With transition-state theory on HSE06-D3(BJ)//r2SCAN+rVV10 with a ωB97M-V cluster correction, we obtain for the reaction GeH4(g) → GeH3* + H* (dissociative adsorption) at the two atoms of one dimer (bare Si and bare Si) on bromine-passivated (2×1) reconstruction of the silicon (001) surface, outside the reaction site (2.36 nm² slab cell) (remark: r2SCAN+rVV10 missed its lab check on barriers) a log k (base 10, s⁻¹) referenced to the adsorbed state, T = 800 °C of 10.8 and a log k (base 10, s⁻¹) referenced to the adsorbed state, T = 1000 °C of 11.0.